DFT results

formula & system & theory & remark & ⁶⁷Zn C_Q [MHz] \\
\hline
underdense amorphous InGaZnO$_{4}$ of density 5.24 g/cm³ & Zn atom (bonded to 4 O at 1.90 to 2.02 Å), defect-free, quenched sample 5 & HSE06 on r2SCAN geometries & such values missed their lab check; a learned potential made the glass & -18.0 \\